Calculated properties

compound, space group, system, theory, volume per atom [Å3/atom]
Pb₃ZnSe₂Te₂, Amm2, -, r2SCAN+rVV10, 30.6
CaMo₂O₅, P2₁/m, -1.5% equibiaxial strain in (100), PET-MAD-S 1.6 (machine-learned potential), 12.8